DFT results

Task: estimate the RPBE ΔSCF on r2SCAN+rVV10 geometries result for a Co atom (bonded to 5 C, and to Si of the surface; one of 2 alike) of intact adsorbed dicobalt hexacarbonyl tert-butylacetylene on clean C54 TiSi2(001) surface (surface concentration Γ = 0.64 nm⁻²) (remark: not checked against measurements; the thin slab distorts; the surface is metastable, as it has a lower form; partly dissociated, with a bond stretched by over 18%; less sure for a transition metal in a compound).
Answer: core-level Co 2p3/2 binding-energy shift (relative to Co bonded to 5 C and Co in gaseous CCTBA, after adding the adsorbate-free surface's work function) -3.80 eV